Computed values

Formula & Symmetry & Case & Functional & Remark & Result \\
\hline
tetragonal CrPd₈ & I4/mmm, No. 139 & without spin polarization & DFT-PBEsol & - & computed E_gap 0.00 eV \\
hexagonal Co₂Ag₂GaSb & P6̄m2, No. 187 & - & DFT (r2SCAN) & doubtful: it includes the strain energy of another functional's geometry & formation energy per atom 0.26 eV per atom \\
tetragonal Pt₃HgIn₂ & P4/mmm, No. 123 & under biaxial strain of +3% in the (001) plane & DFT-PBEsol & - & volume per atom 17.4 Å³/atom \\
AgCd2InSe4 & I-42m & - & DFT-PBEsol & - & softest optical mode frequency at q = 0 (negative if unstable) 33.51 cm-1 \\
monoclinic ordered AgSnSi₀.₅Ge₀.₅Se₄ & C2, No. 5 & under biaxial strain of -2% in the (010) plane & CHGNet 0.3.0 (machine-learned potential) & doubtful: it relaxed to a cell whose proportions differ from the given one's by over 8% & E(ε) − E(0) 0.777 meV per atom; ⟨σ∥⟩ (tension positive) -0.234 GPa \\
tetragonal Sr₂Pt₃AuGa₄ & P4̄m2, No. 115 & under biaxial strain of +1% in the (001) plane & MACE-MPA-0 (machine-learned potential) & - & E(ε) − E(0) 0.660 meV per atom; ⟨σ∥⟩ (tension positive) 0.513 GPa \\
rhombohedral SrNiCl₆ & R3̄, No. 148 & - & DFT-PBEsol & - & computed E_gap 0.73 eV \\
rhombohedral Sr₂LaTaO₆ & R3̄, No. 148 & - & DD-r2SCANH & - & computed E_gap 6.05 eV \\